Simulation summary

| formula | case | theory | remark | result |
|---|---|---|---|---|
| wurtzite CoO(0001) with 5.7 bridging OH per nm² (a model of cobalt's native oxide), carrying the product of MoOF4 → MoOF3* + F* | reaction MoOF3* + H2 → MoHOF2* + HF, supercell area 1.40 nm², p_gas = 10 Pa | transition-state theory on r2SCAN+rVV10 | not checked against measurements; a lower path may exist; a spin crossing wasn't calculated; the precursor's own reaction is doubtful; the products lie above the transition state; the saddle covers only part of the step | log10 of the net rate per site in s⁻¹ at 150 °C, ignoring competing reactions -13.8; log10 of the net rate per site in s⁻¹ at 250 °C, ignoring competing reactions -10.1; log10 of the net rate per site in s⁻¹ at 350 °C, ignoring competing reactions -7.6; log10 of the net rate per site in s⁻¹ at 450 °C, ignoring competing reactions -5.8 |
| distorted cubic TaN(100), bare | reaction Hf(NEtMe)4 → Hf(NEtMe)3* + NEtMe* (Hf(NEtMe)4 = tetrakis(ethylmethylamido)hafnium), supercell area 1.54 nm², p_gas = 10 Pa | transition-state theory on r2SCAN+rVV10 | this method missed its lab check on sticking probabilities; a structure isn't fully relaxed; an approximate top, which may be no true saddle; the ideal slab's distortion is peculiar to this cell | log10 of the net rate per site in s⁻¹ at 150 °C, ignoring competing reactions 4.1; log10 of the net rate per site in s⁻¹ at 250 °C, ignoring competing reactions 4.0; log10 of the net rate per site in s⁻¹ at 350 °C, ignoring competing reactions 3.9; log10 of the net rate per site in s⁻¹ at 450 °C, ignoring competing reactions 3.8 |
| hydroxylated w-ZnO(0001) with 5.6 bridging OH nm⁻² | reaction O-H* + Ru(dmbd)(CO)3 → O-Ru(CO)3(dmbd·H)* (Ru(dmbd)(CO)3 = tricarbonyl(2,3-dimethylbutadiene)ruthenium), supercell area 1.08 nm², p_gas = 10 Pa | transition-state theory on HSE06-D3(BJ)//r2SCAN+rVV10 | r2SCAN+rVV10 missed its lab check on sticking probabilities; a lower path may exist; a lower, reacted state exists; the polar slab has an unscreened field; the product can fall back, so it assumes a further step that takes 1 s; with estimated vibrations | log10 of the net rate per site in s⁻¹ at 150 °C, ignoring competing reactions -13.0; log10 of the net rate per site in s⁻¹ at 250 °C, ignoring competing reactions -10.9; log10 of the net rate per site in s⁻¹ at 350 °C, ignoring competing reactions -10.7; log10 of the net rate per site in s⁻¹ at 450 °C, ignoring competing reactions -11.5 |
| methylated amorphous SiO2 as a model for SiOCH, with 2.8 Si–CH3 nm⁻² and 1.4 OH nm⁻² | reaction O-[C3H9Si]* + Ir(MeCp)(chd) → O-Ir(chd)* + [C3H9Si]MeCp (Ir(MeCp)(chd) = (1,3-cyclohexadiene)(methylcyclopentadienyl)iridium) at a full inhibitor layer of (dimethylamino)trimethylsilane (bound by SiMe3(NMe2) + H* → SiC3H9* + C2H7N; 0.7 per nm²), supercell area 1.45 nm², p_gas = 10 Pa | transition-state theory on ωB97M-V//r2SCAN+rVV10 | not checked against measurements; a higher saddle may lie on the way; one patch of a glass that a learned potential made; the slab may have a lower form; with estimated vibrations | log10 of the net rate per site in s⁻¹ at 150 °C, ignoring competing reactions -34.6; log10 of the net rate per site in s⁻¹ at 250 °C, ignoring competing reactions -28.2; log10 of the net rate per site in s⁻¹ at 350 °C, ignoring competing reactions -23.9 |
| bare W(110) surface | reaction [C2H3O2]* + Hf(MeCp)2Me2 → Me* + [C2H3O2]Hf(MeCp)2Me* (Hf(MeCp)2Me2 = dimethylbis(methylcyclopentadienyl)hafnium) at a full inhibitor layer of acetic acid (bound by AcOH → C2H3O2* + ½ H2; 7.4 per nm²), supercell area 1.48 nm², p_gas = 10 Pa | transition-state theory on rev-vdW-DF2//r2SCAN+rVV10 | not checked against measurements; from a constrained structure, not a true saddle; its electronic state is in doubt; the final products' energy is unknown; with estimated vibrations | log10 of the net rate per site in s⁻¹ at 150 °C, ignoring competing reactions -81.4; log10 of the net rate per site in s⁻¹ at 250 °C, ignoring competing reactions -66.4; log10 of the net rate per site in s⁻¹ at 350 °C, ignoring competing reactions -56.3 |
| amorphous TiO2 with adsorbed O-MoH(C5H5)2* (OH density 4.1 per nm²) from the reaction of molybdenocene dihydride with O-H* that releases H2 | reaction MoH(C5H5)2* + H2 → MoH2(C5H5)* + CpH, supercell area 1.46 nm², p_gas = 10 Pa | transition-state theory on HSE06-D3(BJ)//r2SCAN+rVV10 | not checked against measurements; a lower path may exist; one patch of a glass that a learned potential made; the adsorbed and transition states count from slightly different forms of the surface; the reference surface relaxed to a lower form; the surface rearranged as it relaxed; with estimated vibrations | log10 of the net rate per site in s⁻¹ at 150 °C, ignoring competing reactions -16.2; log10 of the net rate per site in s⁻¹ at 250 °C, ignoring competing reactions -12.7; log10 of the net rate per site in s⁻¹ at 350 °C, ignoring competing reactions -10.3; log10 of the net rate per site in s⁻¹ at 450 °C, ignoring competing reactions -8.5 |
| bare Mo(110) surface | reaction C6H5* + H2 → C6H6 + H* at a full inhibitor layer of C6H6 (bound by C6H6 → C6H5* + ½ H2; 2.6 per nm²), supercell area 1.54 nm², p_gas = 10 Pa | transition-state theory on r2SCAN+rVV10 | this method missed its lab check on layers' densities and losses; a lower path may exist; the loss may only thin the layer | log10 of the net rate per site in s⁻¹ at 150 °C, ignoring competing reactions -11.1; log10 of the net rate per site in s⁻¹ at 250 °C, ignoring competing reactions -6.2; log10 of the net rate per site in s⁻¹ at 350 °C, ignoring competing reactions -4.0; log10 of the net rate per site in s⁻¹ at 450 °C, ignoring competing reactions -2.6 |
| pristine amorphous HfO2 | reaction Hf(NMe2)4 → Hf(NMe2)3* + NMe2* (Hf(NMe2)4 = tetrakis(dimethylamido)hafnium) at a full inhibitor layer of aniline (bound by aniline → C6H6N* + H*; 1.7 per nm²), less one molecule per cell,, supercell area 1.19 nm², p_gas = 10 Pa | transition-state theory on r2SCAN+rVV10 | not checked against measurements; from a constrained structure, not a true saddle; one patch of a glass that a learned potential made; other bonds change too; the constraint may raise the top; the reference layer relaxed to a lower form; with estimated vibrations | log10 of the net rate per site in s⁻¹ at 150 °C, ignoring competing reactions 0.6; log10 of the net rate per site in s⁻¹ at 250 °C, ignoring competing reactions 3.0; log10 of the net rate per site in s⁻¹ at 350 °C, ignoring competing reactions 3.9 |
| bare Co(0001) | reaction [C4H10O3P]* + HfCl4 → Cl* + [C4H10O3P]HfCl3* at a full inhibitor layer of butylphosphonic acid (bound by BuPO3H2 → PC4H10O3* + ½ H2; 5.4 per nm²), less one molecule per cell,, 1.47 nm² cell, gas at 10 Pa | transition-state theory on optB88-vdW//r2SCAN+rVV10 | not checked against measurements; from a constrained structure, not a true saddle; the product can fall back, so it assumes a further step that takes 1 s; the top may be a constrained point on the way into the layer; with estimated vibrations | log10 of the net rate per site in s⁻¹ at 150 °C, ignoring competing reactions -2.7; log10 of the net rate per site in s⁻¹ at 250 °C, ignoring competing reactions -2.6; log10 of the net rate per site in s⁻¹ at 350 °C, ignoring competing reactions -3.9 |
| bare Pt(111) surface | reaction C4H7O* + H2 → butanal + H* at a full inhibitor layer of butanal (bound by butanal → C4H7O* + ½ H2; 5.4 per nm²), supercell area 1.67 nm², p_gas = 10 Pa | transition-state theory on rev-vdW-DF2//r2SCAN+rVV10 | r2SCAN+rVV10 missed its lab check on layers' densities and losses; a barrierless path may exist; a higher saddle may lie on the way; an unconfirmed saddle; the loss may only thin the layer | log10 of the net rate per site in s⁻¹ at 150 °C, ignoring competing reactions -4.9; log10 of the net rate per site in s⁻¹ at 250 °C, ignoring competing reactions -3.5; log10 of the net rate per site in s⁻¹ at 350 °C, ignoring competing reactions -2.5; log10 of the net rate per site in s⁻¹ at 450 °C, ignoring competing reactions -1.8 |
| bare Cu(111) | reaction [C4H9S]* + Ru(tmm)(CO)3 → [C4H9S]Ru(tmm)(CO)2* + CO (Ru(tmm)(CO)3 = tricarbonyl(trimethylenemethane)ruthenium) at a full inhibitor layer of butanethiol (bound by BuSH → C4H9S* + ½ H2; 6.1 per nm²), 1.48 nm² cell, gas at 10 Pa | transition-state theory on optB88-vdW//r2SCAN+rVV10 | not checked against measurements; from a constrained structure, not a true saddle; the final products' energy is unknown; with estimated vibrations | log10 of the net rate per site in s⁻¹ at 150 °C, ignoring competing reactions -86.4; log10 of the net rate per site in s⁻¹ at 250 °C, ignoring competing reactions -70.1; log10 of the net rate per site in s⁻¹ at 350 °C, ignoring competing reactions -59.0 |
| NH2/NH-terminated amorphous Si3N4 (4.3 NH2/nm², 4.3 NH/nm²) | reaction [C8H17O3P]H* + Ru(EtCp)2 → [C8H17O3P]Ru(EtCp)* + EtCpH (Ru(EtCp)2 = bis(ethylcyclopentadienyl)ruthenium) at a full inhibitor layer of octylphosphonic acid (bound by OctPO3H2 + NH2* → PC8H18O3* + NH3; 4.3 per nm²), less one molecule per cell,, supercell area 1.16 nm², p_gas = 10 Pa | transition-state theory on rev-vdW-DF2//r2SCAN+rVV10 | not checked against measurements; from a constrained structure, not a true saddle; its edge-sharing tetrahedra may be unusually reactive; one patch of a glass that a learned potential made; the product can fall back, so it assumes a further step that takes 1 s; the reference layer relaxed to a lower form; the separated products may be too high; the slab has a lower form; with estimated vibrations | log10 of the net rate per site in s⁻¹ at 150 °C, ignoring competing reactions -28.1; log10 of the net rate per site in s⁻¹ at 250 °C, ignoring competing reactions -22.9; log10 of the net rate per site in s⁻¹ at 350 °C, ignoring competing reactions -18.6 |